Relaxed structures from a DFT study of these cases:
- bulk tetragonal (P4mm) PbZr0.5Ti0.5O3; ordered alloy, stress-free
- bulk CsCl-type IrAl; stress-free
- a shorted capacitor of tetragonal (P4mm) PbZr0.5Ti0.5O3 (001) between Ir-ended IrAl(001) electrodes; 16 cation planes thick, ending in (Zr,Ti)O2 below and PbO above, ordered alloy, CsCl-type IrAl strained to fit the film, abrupt single-domain model

They can include metastable forms, forms that only their symmetry keeps from distorting, and reference structures, such as a clean host or a free molecule. Many lattices were held, and may come from another functional. Learned potentials proposed many of the starting structures, and made any amorphous part.

A periodic stack of film and electrode (12 Al, 16 Ir, 48 O, 16 Pb, 8 Ti and 8 Zr atoms), relaxed in r2SCAN+rVV10 with its third lattice vector free, with forces of up to 0.10 eV/Å left:
108
Lattice="5.6398 0 0 0 5.6398 0 1.4099 1.4099 46.5365" pbc="T T T"
Pb 0.003 0.002 0.052
Pb 2.822 2.823 0.052
O 1.367 1.458 1.612
O 4.277 1.458 1.61
O 1.367 4.186 1.612
O 4.278 4.187 1.612
Ti 5.642 2.822 1.993
Zr 2.822 5.642 1.954
O 5.639 2.819 3.747
O 2.819 5.639 3.931
Pb 2.819 2.819 4.323
Pb 5.639 5.639 4.323
O 1.361 1.457 5.875
O 4.277 1.457 5.875
O 1.361 4.181 5.875
O 4.277 4.181 5.875
Zr 2.819 5.639 6.208
Ti 5.639 2.819 6.263
O 5.639 2.819 8.014
O 2.819 5.639 8.191
Pb 2.819 2.819 8.587
Pb 5.639 5.639 8.587
O 1.361 1.457 10.138
O 4.277 1.457 10.138
O 1.361 4.181 10.138
O 4.277 4.181 10.138
Ti 5.639 2.819 10.527
Zr 2.819 5.639 10.47
O 5.639 2.819 12.278
O 2.819 5.639 12.453
Pb 2.819 2.819 12.85
Pb 5.639 5.639 12.85
O 1.361 1.457 14.401
O 4.277 1.457 14.401
O 1.361 4.181 14.401
O 4.277 4.181 14.401
Zr 2.819 5.639 14.732
Ti 5.639 2.819 14.79
O 5.639 2.819 16.541
O 2.819 5.639 16.715
Pb 2.819 2.819 17.112
Pb 5.639 5.639 17.112
O 1.361 1.457 18.663
O 4.277 1.457 18.662
O 1.361 4.181 18.664
O 4.277 4.181 18.663
Zr 2.819 5.639 18.994
Ti 5.639 2.819 19.051
O 5.639 2.819 20.802
O 2.819 5.639 20.977
Pb 2.819 2.819 21.372
Pb 5.639 5.639 21.372
O 1.361 1.457 22.922
O 4.277 1.457 22.94
O 1.361 4.181 22.902
O 4.277 4.181 22.922
Ti 5.639 2.819 23.308
Zr 2.819 5.639 23.257
O 5.669 2.849 25.059
O 2.782 5.601 25.239
Pb 2.772 2.801 25.617
Pb 5.621 5.592 25.617
O 4.259 1.439 27.037
O 1.344 1.44 27.168
O 1.336 4.156 27.239
O 4.26 4.164 27.168
Ti 5.592 2.772 27.532
Zr 2.797 5.617 27.513
O 5.414 2.594 29.3
O 3.128 5.948 29.473
Pb 2.923 2.691 29.832
Pb 5.511 5.743 29.832
Ir 2.836 2.818 32.497
Ir 5.647 2.827 32.51
Ir 2.829 5.649 32.513
Ir 5.638 5.656 32.497
Al 1.416 1.418 34.015
Al 4.238 1.418 34.019
Al 1.416 4.236 34.008
Al 4.238 4.235 34.015
Ir 2.824 2.829 35.704
Ir 5.646 2.826 35.701
Ir 2.826 5.646 35.693
Ir 5.649 5.643 35.704
Al 4.235 1.415 37.244
Al 1.416 1.415 37.251
Al 1.416 4.235 37.254
Al 4.235 4.236 37.251
Ir 5.642 2.822 38.842
Ir 2.828 5.648 38.84
Ir 2.828 2.822 38.851
Ir 5.642 5.648 38.851
Al 1.415 1.415 40.443
Al 4.235 1.415 40.443
Al 1.415 4.235 40.397
Al 4.235 4.235 40.443
Ir 2.815 2.835 41.903
Ir 5.655 2.835 41.893
Ir 2.813 5.633 41.892
Ir 5.654 5.635 41.903
O 5.698 2.878 43.942
O 2.77 5.59 43.941
O 2.771 2.878 43.968
O 5.698 5.59 43.968
Zr 4.234 1.414 44.232
Ti 1.414 4.234 44.335
O 1.414 4.234 46.085
O 4.232 1.412 46.192

A periodic stack of film and electrode (12 Al, 16 Ir, 48 O, 16 Pb, 8 Ti and 8 Zr atoms), relaxed in r2SCAN+rVV10 with its third lattice vector free, with forces of up to 0.12 eV/Å left:
108
Lattice="5.6398 0 0 0 5.6398 0 1.4099 1.4099 44.9117" pbc="T T T"
O 1.348 1.462 1.601
O 1.322 4.142 1.6
O 4.282 4.168 1.601
O 4.246 1.426 1.665
Zr 2.77 5.59 1.783
Ti 5.544 2.724 1.971
O 5.613 2.793 3.735
O 2.782 5.602 3.802
Pb 2.756 2.772 4.16
Pb 5.592 5.576 4.16
O 1.337 1.434 5.773
O 4.253 1.434 5.773
O 1.337 4.157 5.778
O 4.253 4.157 5.773
Zr 2.795 5.615 6.023
Ti 5.615 2.795 6.117
O 5.615 2.795 7.895
O 2.795 5.615 8.036
Pb 2.795 2.795 8.362
Pb 5.615 5.615 8.362
O 1.337 1.434 9.978
O 4.253 1.434 9.978
O 1.337 4.157 9.978
O 4.253 4.157 9.978
Zr 2.795 5.615 10.236
Ti 5.615 2.795 10.32
O 5.615 2.795 12.098
O 2.795 5.615 12.251
Pb 2.795 2.795 12.572
Pb 5.615 5.615 12.572
O 1.337 1.434 14.188
O 4.253 1.434 14.188
O 1.337 4.157 14.188
O 4.253 4.157 14.188
Zr 2.795 5.615 14.446
Ti 5.615 2.795 14.531
O 5.615 2.795 16.308
O 2.795 5.615 16.462
Pb 2.795 2.795 16.782
Pb 5.615 5.615 16.782
O 1.337 1.434 18.399
O 4.253 1.434 18.399
O 1.337 4.157 18.399
O 4.253 4.157 18.399
Ti 5.615 2.795 18.742
Zr 2.795 5.615 18.656
O 5.615 2.795 20.519
O 2.795 5.615 20.672
Pb 2.795 2.795 20.993
Pb 5.615 5.615 20.993
O 1.337 1.434 22.609
O 4.253 1.434 22.609
O 1.337 4.157 22.609
O 4.253 4.157 22.609
Zr 2.795 5.615 22.865
Ti 5.615 2.795 22.953
O 5.615 2.795 24.729
O 2.795 5.615 24.881
Pb 2.795 2.795 25.203
Pb 5.615 5.615 25.203
O 1.342 1.448 26.819
O 4.271 1.451 26.817
O 1.345 4.165 26.819
O 4.268 4.162 26.819
Zr 2.811 5.631 27.07
Ti 5.632 2.812 27.172
O 5.642 2.822 28.97
O 2.835 5.655 29.071
Pb 2.853 2.848 29.385
Pb 5.668 5.673 29.385
O 1.392 1.493 30.94
O 4.311 1.491 30.95
O 1.391 4.211 30.943
O 4.313 4.212 30.94
Zr 2.852 5.672 31.246
Ti 5.673 2.853 31.269
Ir 1.444 1.471 33.133
Ir 4.29 1.47 33.138
Ir 1.442 4.262 33.138
Ir 4.291 4.264 33.133
Al 2.872 2.872 34.571
Al 5.69 2.871 34.642
Al 2.87 5.69 34.596
Al 5.692 5.692 34.571
Ir 1.47 1.465 36.182
Ir 4.285 1.465 36.192
Ir 1.469 4.289 36.188
Ir 4.285 4.29 36.182
Al 2.883 2.885 37.757
Al 5.704 2.884 37.758
Al 2.882 5.702 37.763
Al 5.705 5.703 37.757
Ir 1.48 1.48 39.291
Ir 4.298 1.478 39.304
Ir 1.478 4.297 39.299
Ir 4.3 4.3 39.291
Al 2.9 2.895 40.902
Al 5.707 2.887 40.9
Al 2.892 5.712 40.908
Al 5.715 5.72 40.902
Ir 1.48 1.495 42.3
Ir 4.315 4.3 42.3
Ir 4.296 1.476 42.439
Ir 1.488 4.308 42.395
O 1.564 4.383 44.403
O 4.277 1.458 44.49
Pb 3.88 4.071 44.888
Pb 6.891 6.699 44.888
